Calculated properties

Ga2AsP(100) [P-4m2] [zincblende (110)] on Si(110) [Fd-3m]
functional: r2SCAN+rVV10
ideal work of adhesion: 2.80 J m⁻²
shortest interatomic distance across the interface: 2.28 angstrom
interfacial dipole: -0.19 eV

TiN(100) [Fm-3m] on Er(0001) [P6_3/mmc]
functional: r2SCAN+rVV10
ideal work of separation (W_sep): 2.62 J m⁻²
shortest interatomic distance across the interface: 2.31 angstrom
V_CPD: -0.51 eV

V3Sn(100) [Pm-3n] on Zr(10-10) [P6_3/mmc]
functional: r2SCAN+rVV10
ideal work of separation (W_sep): 3.93 J m⁻²
shortest interatomic distance across the interface: 2.59 angstrom
V_CPD: -0.14 eV

amorphous Zn0.9Si0.1O1.1 on 4H-SiC
functional: r2SCAN with hybrid band edges
remark: a learned potential made the glass; this method failed a lab check: barrier for electrons
conduction-band offset ΔE_c (Zn0.9Si0.1O1.1 relative to 4H-SiC): -1.392 eV

TiAlN2(001) [P4/mmm] [rock salt (100)] on AgGaS2(101) [I-42d]
functional: r2SCAN+rVV10
shortest interatomic distance across the interface: 2.60 angstrom
interfacial dipole: -3.74 eV

CrSi2(10-10) [P6_222] on MgRh2O4(110) [Fd-3m]
functional: r2SCAN+rVV10
shortest interatomic distance across the interface: 1.69 angstrom

amorphous Al2Sr2O5 on 4H-SiC
functional: r2SCAN with hybrid band edges
remark: a learned potential made the glass
valence-band offset ΔE_v (hole barrier): 2.268 eV

film of amorphous Hf0.5Si0.5O1.45N0.36 on 4H-SiC
functional: r2SCAN with hybrid band edges
remark: a learned potential made the glass; this method failed a lab check: barrier for electrons
conduction-band offset ΔE_c (Hf0.5Si0.5O1.45N0.36 relative to 4H-SiC): 1.356 eV

TiN(110)–single-layer SnSe2 interface
functional: r2SCAN+rVV10
remark: the sheet didn't stay whole
unrelaxed work of separation W_sep: 4.260 J m⁻²
vertical separation d_z at the interface: 2.38 angstrom
work function Φ of the contact: 3.085 eV
E_vac(with sheet) − E_vac(without sheet): 2.009 eV

Zn on AlGaN2(10-10)
functional: r2SCAN with HSE06 band edges
remark: this method failed its lab check
electron injection barrier: 1.99 eV
hole injection barrier: 2.20 eV

c-BN(110) contacted by LaS
functional: r²SCAN
interfacial energy: 3.18 J m⁻²

IrSi on Si(001), with segregated As
functional: r2SCAN with HSE06 band edges
remark: this method failed its lab check
electron injection barrier: 0.55 eV
hole injection barrier: 0.57 eV

Be_Ga at the HfN(111)/GaN(0001) interface, 0.71×10¹⁴ cm⁻²
functional: r²SCAN
remark: another sort of site lies lower; the reference site may not be converged; an idealized interface; this method failed its lab check on Si and Ge
segregation energy from bulk GaN: -0.33 eV

ScAl3(110) [Pm-3m] deposited on La2O3(110) [Ia-3]
functional: r2SCAN+rVV10 with HSE06 band edges
remark: this method failed a lab check: a barrier's change between two metals on one substrate
electron injection barrier: 0.82 eV
hole injection barrier: 4.09 eV

Ag/Si junction, Ag(111) on Si(111), with substitutional Ga on the Si site at the interface, 1.95×10¹⁴ cm⁻²
functional: r²SCAN
remark: another sort of site lies lower; an idealized interface; this method failed its lab check
energy with respect to the main interfacial site when replacing Ag in the silver interior: -0.20 eV

AlGaAs2(110) contacted by LaPt2
functional: r²SCAN
interfacial energy: 0.33 J m⁻²

ZnO(10-10) [P6_3mc]/4H SiC(11-20) heterojunction
functional: r2SCAN+rVV10 with HSE06 band edges
band offset VBM(ZnO) − VBM(SiC): -1.78 eV
band offset CBM(ZnO) − CBM(SiC): -2.40 eV

Ru(0001)–BaF2(111) interface
functional: r2SCAN+rVV10
film–substrate separation: 2.32 angstrom

AlGaN2(000-1) contacted by CuS2
functional: r²SCAN
interfacial energy: 1.00 J m⁻²

ZnS1−xSex (x = 0.625)/Al0.875Ga0.125P0.6875Sb0.3125 heterojunction grown on Ge(110)
functional: HSE06 with spin–orbit coupling
remark: this method failed a lab check: barrier for electrons
band offset CBM(Al0.875Ga0.125P0.6875Sb0.3125) − CBM(ZnS0.375Se0.625): 0.114 eV

InN(10-10) [P6_3mc]/RbLuO2(0001) [R-3m] heterojunction
functional: r2SCAN+rVV10 with HSE06 band edges
band offset VBM(InN) − VBM(RbLuO2): -0.70 eV
band offset CBM(InN) − CBM(RbLuO2): -5.18 eV

largely disordered CrHf on amorphous HfSiO4 with 4.5 O/nm² between them
functional: r²SCAN
remark: a learned potential made the glass
work function of the separated electrode: 3.835 eV

B substituting for Si at the PdSi(001)/Si(111) interface, 1.3×10¹⁴ cm⁻²
functional: HSE
remark: an idealized interface; the same calculation in r2SCAN failed its lab check
electron SBH: 1.04 eV
p-type Schottky barrier height: 0.11 eV

Mo3Si(110) [Pm-3n] on NbGe2(10-10) [P6_222]
functional: r2SCAN+rVV10
ideal work of separation (W_sep): 4.65 J m⁻²
shortest interatomic distance across the interface: 2.52 angstrom
V_CPD: 0.03 eV